At the r²SCAN level, NaGaSe2O8 (C2/m) (on the lattice of AgGaSe2O8) shows a min. optical phonon freq. at Γ (imag. as negative) of 77.02 cm^-1, an average high-frequency dielectric constant of 2.851 and a n∞ (orientational average) of 1.688.
At the r²SCAN level, InGe2Sb (I-42d) shows a mean NN distance of 2.659 angstrom, a lattice parameter a of 6.165 angstrom, a c lattice constant of 12.27 angstrom and an average of the 4 shortest interatomic distances from the In site of 2.653 angstrom.
According to optPBE-vdW, ordered BiSbS0.5Se0.5Te2 (Cm) (-1% uniaxial strain along [001]) has a theoretical minimum direct band gap of 0.501 eV.
At the HSEsol level, ordered LaAl0.5In1.5Te3 (Cm) (remark: doubtful: it includes the strain energy of another functional's geometry) shows a formation energy referenced to the R3m phases of LaInTe2 and AlInTe2 of 54.92 meV atom⁻¹.